PBEsol on HSE06 geometries predicts that a niobium atom occupying a gallium lattice site in 3C-GaP (charge +1, spin 1/2, about D2d symmetry, nucleus: Nb with 4 P at 2.42 Å, part of the defect and with the most spin) (remark: transition-metal guests' couplings missed their lab check; the orbital term is left out, and may be large) has an anisotropic hyperfine constant b of ⁹³Nb (A∥ = a + 2b) of -62.7 MHz.
DD-PBE0 on HSE06 geometries predicts that Nb on Hf's site next to Zr on Hf's site in monoclinic HfO2 (P21/c) (charge 0, spin 1/2, about C1 symmetry, nucleus: Nb with 7 O at 2.00 to 2.26 Å, part of the defect and with the most spin) (remark: transition-metal guests' couplings missed their lab check; the orbital term is left out, and may be large) has an anisotropic hyperfine constant b of ⁹³Nb (A∥ = a + 2b) of 108 MHz.